Q: What does DFT (LDA) give for Ta3NbRu12 in Im-3m (remark: doubtful: it includes the strain energy of another functional's geometry)?
A: The E_mix (ref. NbRu3 and TaRu3, both Pm-3m) is -0.467 meV per atom.